Computed values

formula  case  method  remark  result
a 5-layer stack of WS2 in AbA BcB AbA BcB AbA stacking  sites lettered from the bottom, anions in capitals  r2SCAN+rVV10  not checked against measurements  conduction band minimum relative to the vacuum above (at 0.53 of the way from Γ to K) -4.030 eV; share of the conduction band minimum on layer 1 from the bottom 10 %; share of the conduction band minimum on layer 2 from the bottom 21 %; share of the conduction band minimum on layer 3 from the bottom 38 %; share of the conduction band minimum on layer 4 from the bottom 21 %; share of the conduction band minimum on layer 5 from the bottom 10 %
hydrogenated amorphous carbon (a-C:H) with 36% H (modelled as C96H54)  one H2 molecule, at one cell's bottleneck, in a ring of 23 C atoms, centred 1.64 Å from the nearest atom of the undisturbed glass, closest contact H to H 1.73 Å  r2SCAN on r2SCAN+rVV10 geometries  the same calculation in r2SCAN+rVV10 missed its lab check on average over such films; the glass is a bond-switching model  barrier to permeation (highest point of the easiest path through the glass, relative to the free gas) 0.82 eV; barrier to diffusion (highest point of the easiest path through the glass, relative to the lowest site) 0.76 eV
InGaZnO4 (space group R3m) with 6.25% Nb substitution on the Ga sublattice (7.7×10²⁰ cm⁻³)  crystal with separate Ga and Zn layers, neutral dopants in a periodic supercell, undoped r2SCAN lattice parameters, C_s site symmetry, without SOC  LAK on r2SCAN geometries  not checked against measurements; another form is close in energy, and other methods may prefer it  Fermi level above the conduction band edge (undoped host with as many electrons in jellium) 0.973 eV
polar orthorhombic HfO2 with both Si substitution (3.12% of cation sites) and uncompensated O-site vacancies (3.12% of O sites)  stress-free, single Hf31SiO62 special quasirandom structure, collective polarization reversal through the nonpolar tetragonal intermediate  LDA  not checked against measurements; the tetragonal structure is distorted  switching barrier 68.3 meV per formula unit; energy of the reversed state relative to the start, with the dopants left in place 18.2 meV per formula unit; spontaneous polarization (half the charge switched along c) 54.5 μC/cm²